Simulation summary

compound, space group, theory, hyperbolic spectral bandwidth Δ(ħω) [eV], avg. Im ε_inter for λ from 800 to 2500 nm
VNi2Pt2, C2/m, DFT (r2SCAN), 0.00, 60